Calculated properties

Rh3NiZn4 [P4/mmm], Au substituting for Ni, 1 in 4 / PET-OMat-S (machine-learned potential) / energy of substitution: -0.01 eV
Ba$_{3}$Au$_{2}$Zn$_{2}$P$_{4}$ [P-3m1], Cu$_{\mathrm{Zn}}$ center, 1 of 8 replaced / PBEsol / energy of substitution: 0.37 eV
ordered HfTaTe$_{0.5}$S$_{1.5}$Se$_{2}$ [Cm] / r2SCAN+D3(BJ) / volume per atom: 23.3 Å^3/atom
NbMo$_{3}$C$_{2}$N$_{2}$ [P-6m2], neutral C$_{\mathrm{N}}$ center, 32 atoms per supercell / r2SCAN / DOS within ~0.4 eV of E$_{F}$: 0.264 states/eV per atom
AuInTe$_{2}$ [P2$_{1}$], Sb$_{\mathrm{Te}}$ center (4-fold site), 1 of 16 replaced / PET-OMat-S (machine-learned potential) / energy of substitution: 0.71 eV
Mg4SnSb [P4/mmm], neutral Sb-on-Sn antisite, 48-atom cell, from the pure elements / HSE06 (remark: doubtful: it includes the strain energy of another functional's geometry) / E$_{form}$: 0.19 eV
4H-SiC, Nb$_{\mathrm{Si}}$ center (site 1 of 2), 1 of 16 replaced / HSE06 / calculated largest energy gap near the Fermi level: 2.368 eV / calculated occupied-unoccupied gap: 0.000 eV / net magnetic moment of the simulation cell (spin only): 1 Bohr magnetons / largest atomic spin magnetic moment: 0.433 Bohr magnetons [expt.: undoped SiC (4H, P63mc): band gap 3.23 eV (approximate)]
Ag5Cu4 [I4/mmm], (101) surface, 11.3 Å film / BEEF-vdW / DOS within ~0.2 eV of E$_{F}$: 0.294 states/eV per atom
Hf$_{6}$MoAl (100) [I4/mmm], slab thickness = 11.3 Å / HSEsol (remark: doubtful: it includes the strain energy of another functional's geometry) / surface energy σ: 1.97 J m⁻²
PtIn$_{5}$ [I4/mcm], neutral Va$_{\mathrm{Pt}}$ center, 24-atom supercell, Pt-rich conditions / r2SCAN (remark: doubtful) / E$_{form}$: 1.98 eV
SrRh$_{2}$Zn, (11-20)-oriented slab, thickness t ≈ 11 Å (ordered-cell indices), Ir substitution at the outermost Rh sites / vdW-DF3-opt1 / calculated E$_{g}$: 0.00 eV
ReOF$_{2}$ [C2/m] / SevenNet-l3i5 (machine-learned potential) (remark: doubtful: it includes the strain energy of another functional's geometry) / formation energy per atom: -1.77 eV per atom